PET-OMat-S (machine-learned potential) gives Ti3Mo5 in P4/mmm (-1.2% equibiaxial strain in (110)) an E_strained − E_unstrained of 2.626 meV per atom and an avg. in-plane stress (+ = tension) of -2.219 GPa.

Stillinger-Weber (force field) predicts that wurtzite cadmium monosulfide in P63mc (+2% equibiaxial strain in (10-10), other strain components zero) has an E_strained − E_unstrained of 9.076 meV per atom and an avg. in-plane stress (+ = tension) of 2.797 GPa.